First-principles data

Calculations on an Ir_Zn center in cubic ordered Mg₀.₂₅Zn₀.₇₅Se (space group No. 215) (ordered alloy) with DD-RSH-CAM yield a shortest Ir–Se bond length, q = +2 of 2.37 Å, an off-center displacement of Ir (charge state +2) of 0.03 Å, a shortest Ir–Se bond length, q = +1 of 2.42 Å, an off-center displacement of Ir (charge state +1) of 0.01 Å, a shortest Ir–Se bond length, q = 0 of 2.48 Å and an off-center displacement of Ir (charge state 0) of 0.00 Å.